Simulation summary

MACE-MPA-0 (machine-learned potential) predicts that the (010) surface of La6GeTe5 (space group C2/m) (13.5 Å film) has a surface energy of 0.57 J/m^2.
r²SCAN+SOC gives the (110) surface of Cd4SnS5 (space group I4/mmm) (10.9 Å film) (remark: doubtful: it includes the strain energy of another functional's geometry) a surface energy of 0.29 J/m^2.
optB86b-vdW gives AlB2-type MgB<sub>2</sub> (10-11) (space group P6/mmm) (thickness t = 10.6 Å) (remark: doubtful: it includes the strain energy of another functional's geometry) a surface energy of 2.09 J/m^2.
SevenNet-l3i5 (machine-learned potential) predicts that CoPt<sub>2</sub>Ni<sub>4</sub> (11-20) (space group R3m) (thickness t = 6.5 Å) has a surface energy of 2.07 J/m^2.
vdW-DF-C09 gives TiCuAl (11-20) (space group P-6m2) (thickness t = 6.3 Å) (remark: doubtful: it includes the strain energy of another functional's geometry) a surface energy of 2.32 J/m^2.
SevenNet-l3i5+D3(BJ) (machine-learned potential) predicts that BaTeO<sub>4</sub> (001) (space group P2<sub>1</sub>/c) (thickness t = 20.3 Å) has a surface energy of 0.58 J/m^2.
r²SCAN+D4 predicts that ordered InP<sub>0.6</sub>As<sub>0.4</sub> (11-20) (space group R-3m) (thickness t = 3.9 Å) (remark: doubtful: it includes the strain energy of another functional's geometry) has a surface energy of 0.62 J/m^2.
r²SCAN+SOC gives the (100) surface of InGa2P2Sb (space group Imm2) (8.1 Å film) (remark: doubtful: it includes the strain energy of another functional's geometry) a surface energy of 0.56 J/m^2.
WC gives Ti<sub>2</sub>TaMn<sub>3</sub> (110) (space group P4/mmm) (thickness t = 4.2 Å) (remark: doubtful: it includes the strain energy of another functional's geometry) a surface energy of 3.00 J/m^2.
DFT (LDA) predicts that the (010) surface of Sr4O3F2 (space group C2/m) (3.6 Å film) (remark: doubtful: it includes the strain energy of another functional's geometry) has a surface energy of 0.98 J/m^2.
DFT-r2SCAN predicts that BaCuSi (11-20) (space group P-6m2) (thickness t = 12.3 Å) has a surface energy of 0.80 J/m^2.
DFT-PBEsol gives TiCoNiCu (110) (space group P4mm) (thickness t = 8.4 Å) a surface energy of 2.08 J/m^2.
DFT-r2SCAN predicts that Pd<sub>6</sub>AuIn<sub>5</sub> (001) (space group Immm) (thickness t = 13.6 Å) has a surface energy of 0.92 J/m^2.
DFT-r2SCAN gives Y<sub>2</sub>AuSi<sub>2</sub> (100) (space group P4/mbm) (thickness t = 6.8 Å) a surface energy of 1.28 J/m^2.
DFT-PBEsol gives CsScS<sub>2</sub> (11-20) (space group R3m) (thickness t = 17.2 Å) a surface energy of 0.41 J/m^2.
r²SCAN+SOC predicts that BaMgH<sub>4</sub> (110) (space group Cmcm) (thickness t = 7.9 Å) has a surface energy of 0.59 J/m^2.
PET-MAD-S 1.6 (machine-learned potential) gives RbCl<sub>2</sub>F (110) (space group P4/mmm) (thickness t = 16.8 Å) a surface energy of 0.12 J/m^2.
DFT-HSE06 predicts that CoPtNiAl (11-20) (space group R3m) (thickness t = 8.1 Å) (remark: doubtful: it includes the strain energy of another functional's geometry) has a surface energy of 1.39 J/m^2.
SCAN+rVV10 predicts that CsEuS<sub>2</sub> (11-20) (space group R-3m) (thickness t = 4.1 Å) (remark: doubtful: it includes the strain energy of another functional's geometry) has a surface energy of 0.53 J/m^2.
DFT-HSE06 gives NiAu<sub>2</sub> (110) (space group I4/mmm) (thickness t = 10.0 Å) (remark: doubtful: it includes the strain energy of another functional's geometry) a surface energy of 1.30 J/m^2.
PET-OMAD-S (machine-learned potential) gives In<sub>4</sub>SnTe<sub>5</sub> (100) (space group I4/mmm) (thickness t = 4.4 Å) a surface energy of 0.26 J/m^2.
DFT-HSE06 predicts that Hf<sub>4</sub>CuZn<sub>3</sub> (110) (space group P4/mmm) (thickness t = 9.1 Å) (remark: doubtful: it includes the strain energy of another functional's geometry) has a surface energy of 1.91 J/m^2.
DFT (LDA) predicts that YAu<sub>4</sub>Zn<sub>3</sub> (10-10) (space group R-3m) (thickness t = 5.1 Å) (remark: doubtful: it includes the strain energy of another functional's geometry) has a surface energy of 1.31 J/m^2.
DFT-PBEsol predicts that the (100) surface of ScPd7Ga2 (space group I4/mmm) (4.0 Å film) has a surface energy of 1.68 J/m^2.
r²SCAN+D3(BJ) predicts that Y<sub>4</sub>TaN<sub>5</sub> (110) (space group I4) (thickness t = 21.1 Å) (remark: doubtful: it includes the strain energy of another functional's geometry) has a surface energy of 2.18 J/m^2.
DFT-PBEsol gives ordered Ta<sub>0.2</sub>Nb<sub>0.8</sub>Mo (110) (space group P4/mmm) (thickness t = 9.0 Å) a surface energy of 2.86 J/m^2.
DFT-PBEsol predicts that the (10-11) surface of Sc6BiO12 (space group R-3) (11.9 Å film) has a surface energy of 1.31 J/m^2.
DFT-PBEsol gives AgCu<sub>3</sub> (11-20) (space group R-3m) (thickness t = 4.0 Å) a surface energy of 1.55 J/m^2.
DFT-r2SCAN gives YbPb (101) (space group P4/mmm) (thickness t = 5.5 Å) a surface energy of 0.65 J/m^2.
SCAN+rVV10 gives Ag<sub>9</sub>Cu (110) (space group P4/m) (thickness t = 4.5 Å) (remark: doubtful: it includes the strain energy of another functional's geometry) a surface energy of 1.34 J/m^2.
DFT-HSE06 predicts that TaPd<sub>5</sub>Al<sub>4</sub> (101) (space group P4/mmm) (thickness t = 11.6 Å) (remark: doubtful: it includes the strain energy of another functional's geometry) has a surface energy of 1.95 J/m^2.
PET-OMAD-S (machine-learned potential) predicts that Ag<sub>2</sub>Cu<sub>3</sub> (101) (space group P4/nmm) (thickness t = 11.3 Å) has a surface energy of 1.52 J/m^2.